DFT results

At the HSE level, the (11-20) surface of Mg2Zn3S2Te3 (space group R3m) (4.2 Å film) shows a theoretical band gap of 3.6 eV. According to HSEsol, InAl₃AsSb₃(010) surface (space group Cm, no. 8) (slab thickness = 4.3 Å) has a theoretical band gap of 2.1 eV. At the rMS-RPBEl level, ZrTa₅Ru₆(001) surface (space group P2/m, no. 10) (slab thickness = 6.8 Å) shows a theoretical band gap of 0.0 eV. At the MS1 level, TiMoN(100) surface (space group P4/nmm, no. 129) (slab thickness = 7.6 Å) shows a theoretical band gap of 0.0 eV. At the HSE level, a (101)-cut slab of Sc₂Sb (thickness ≈ 7 Å, Lu substituted for the outermost Sc) shows a theoretical band gap of 0.0 eV. According to HSEsol, a 2D sheet of ReSTe (space group P1̄, no. 2) (3 ML) has a theoretical band gap of 1.5 eV. According to LDA, Ni₃AgAl₄(110) surface (space group P4/mmm, no. 123) (slab thickness = 4.1 Å) has a theoretical band gap of 0.0 eV. According to rev-vdW-DF2, SrMgPtGa2 (space group Imm2) has a theoretical band gap of 0.0 eV.